HSE06 gives the (010) surface of Ba3Au3Ag2 [Cmcm] (11.6 Å film) (remark: doubtful: it includes the strain energy of another functional's geometry) a specific surface energy of 0.4 J m⁻². LDA gives As_Si (site 3 of 3) in Ge₅Si₃C₆ [Cm] (1 in every 9 substituted) a near-Fermi-level density of states (DOS, window half-width ≈ 0.4 eV) of 0.143 states/eV per atom. WC gives the (101) Cu₄MgCa₂ surface [I4/mcm] (slab thickness = 15.0 Å) (remark: doubtful: it includes the strain energy of another functional's geometry) a specific surface energy of 1.1 J m⁻². PET-OMAD-S (machine-learned potential) gives a neutral Au vacancy (next to 6 Ag and 6 Au) in Au3Ag2 [P4/m] (30-atom cell, Au-rich) a defect formation energy of 1.0 eV. r2SCAN gives GaMg₂PN₄ [Pmn2₁] a Hill-averaged shear modulus G_H of 90.58 GPa, a modulus of elasticity (Hill average) of 230.9 GPa, a VRH Poisson's ratio of 0.275, a longitudinal wave speed c_L in a polycrystal of 8.667 km/s, a transverse wave speed c_T in a polycrystalline solid of 4.830 km/s and an elastic Debye temperature θ_D of 720.5 K. MS1 gives a neutral H interstitial in La2HfO5 [Cmcm] (48-atom cell) a net magnetic moment of the simulation cell (spin only) of 0.999 μB and a largest on-site spin moment of 0.073 μB. SevenNet-l3i5 (machine-learned potential) predicts that InMgSr₃ [Cmcm] has an average volume per atom of 39 A^3/atom. r2SCAN+rVV10 predicts that neutral V_Co in CoFe₇ [I4/mmm] (32-atom simulation cell, Co-rich chemical potentials) (remark: doubtful: it includes the strain energy of another functional's geometry) has a defect formation energy of 2.9 eV. PET-MAD-S 1.6 (machine-learned potential) gives the (11-20) surface of V2CGe [P63/mmc] (7.4 Å film) a specific surface energy of 2.5 J m⁻². MACE-MPA-0 (machine-learned potential) gives VMoNi8 [P4/m] an average volume per atom of 11 A^3/atom. PBEsol gives a film, in (001) orientation, of BiAuO₂ (~12 Å thick, indexed on the ordered crystal's axes, outermost Bi replaced by Y) a mean nearest-neighbor separation of 2.048 Å, a thickness between the outermost atoms of 9.679 Å and a substituent–host NN distance in the slab of 2.104 Å. r2SCAN+D3(BJ) predicts that a sheet of SbTeCl [P3m1] (2 layers) has a cleaving energy of 0.4 J m⁻². HSE06 gives Re substituting for Al in rhombohedral LaAlO3 [R-3c] (1 in 8) a calculated largest gap near E_F of 2.279 eV, a calculated E_LUMO − E_HOMO of 2.034 eV, a net magnetic moment of the simulation cell (spin only) of 2 μB and a largest on-site spin moment of 1.709 μB. As measured, undoped LaAlO3 (perovskite, R-3c) has a band gap of 5.6 eV. r2SCAN gives a (100) film of Mn5Ge (about 7 Å thick, with Fe for the outermost Mn) a near-Fermi-level density of states (DOS, window half-width ≈ 0.2 eV) of 0.772 states/eV per atom, a spin polarisation of the electronic states near the Fermi level of -25.58 % and a largest on-site spin moment of 3.781 μB. HSE06 predicts that the (10-10) surface of AgIn [P6/mmm] (13.1 Å film) has a calculated band-gap energy of 0.0 eV. rMS-RPBEl predicts that Cl_Se (site 1 of 5) in W₃TaSe₅Te₃ [P3m1] (1 in every 15 substituted) (remark: doubtful: it includes the strain energy of another functional's geometry) has a ΔE_sub of 1.3 eV.